PET-OMat-S+D3(BJ) (machine-learned potential) run on ClI2Li3 (Imm2, No. 44) (remark: without LO-TO splitting) finished: highest zone-center phonon frequency = 380 cm⁻¹
r2SCAN meta-GGA run on chalcopyrite CdP2Si, pressure: 1 GPa (remark: without LO-TO splitting) finished: highest zone-center phonon frequency = 487 cm⁻¹
MACE-MPA-0+D3(BJ) (machine-learned potential) run on NbRbS2 (P-6m2, No. 187) (remark: without LO-TO splitting) finished: highest zone-center phonon frequency = 390 cm⁻¹
DFT (PBEsol) run on orthorhombic Cu2GeSe3 (Imm2, No. 44), under biaxial strain of -1% in the (010) plane (remark: without LO-TO splitting) finished: highest zone-center phonon frequency = 265 cm⁻¹
r2SCAN meta-GGA run on AsBePPb (I212121, No. 24) (remark: without LO-TO splitting) finished: highest zone-center phonon frequency = 542 cm⁻¹
r2SCAN meta-GGA run on RbCdYF6 (P312) (remark: without LO-TO splitting) finished: highest zone-center phonon frequency = 449 cm⁻¹
MACE-MPA-0 (machine-learned potential) run on Ru2W (P-1, No. 2) (remark: doubtful; without LO-TO splitting) finished: highest zone-center phonon frequency = 188 cm⁻¹
DFT-LDA run on Al2B (P-3m1, No. 164), at the lattice parameters of Al2C (remark: without LO-TO splitting) finished: highest zone-center phonon frequency = 658 cm⁻¹
r2SCAN meta-GGA run on Ce3InN (Pm-3m, No. 221) (remark: doubtful; without LO-TO splitting) finished: highest zone-center phonon frequency = 319 cm⁻¹
HSE06 hybrid DFT run on CuSi2YZn (I-4m2, No. 119) (remark: without LO-TO splitting) finished: highest zone-center phonon frequency = 483 cm⁻¹
SevenNet-0 (machine-learned potential) run on ZrCu2Ga (Fm-3m), -2.25% uniaxial strain along [111] (remark: without LO-TO splitting) finished: highest zone-center phonon frequency = 189 cm⁻¹
DFT (PBEsol) run on InKSe2 (I-4m2, No. 119) (remark: without LO-TO splitting) finished: highest zone-center phonon frequency = 226 cm⁻¹